Formula & Space group & Theory & Formation energy per atom [eV/atom] \\
\hline
Ta$_2$MoH$_2$ & C2/c, #15 & r2SCAN & -0.2 \\
Li2AuH2 & I4/mmm & r2SCAN & -0.3 \\
Pb$_3$O(BO$_3$)F & Pbcm, #57 & r²SCAN+rVV10 & -1.9 \\
TiVN3 & Cc & r2SCAN & -1.1 \\
Ta$_4$AsTe$_4$ & P4/mcc, #124 & r²SCAN+rVV10 & -0.3 \\
BaMg$_2$PdPt & I4mm, #107 & LDA & -0.7 \\
Th$_2$ScGa$_6$ & P6/mmm, #191 & r2SCAN & -0.7 \\
K$_3$Cu$_2$AuAs$_2$ & C2/m, #12 & r²SCAN+rVV10 & -0.4 \\
Na$_3$MoN$_3$ & Cc, #9 & r2SCAN & -0.5 \\
LaCl & P63/mmc & r²SCAN+rVV10 & -2.0 \\
ZnAl$_3$ZrN$_5$ & R3m, #160 & r²SCAN+rVV10 & -1.4 \\
KSnAs & P6$_3$mc, #186 & r²SCAN+rVV10 & -0.5 \\
Li$_6$PtTe$_2$ & Fm-3m, #225 & PBE & -0.5 \\
NbPSe & Immm & HSE06 & -0.9 \\
LaPS$_4$ & P2$_1$/c, #14 & r²SCAN+rVV10 & -1.3 \\
Na$_3$SbSeS$_3$ & R3m, #160 & r2SCAN & -0.9 \\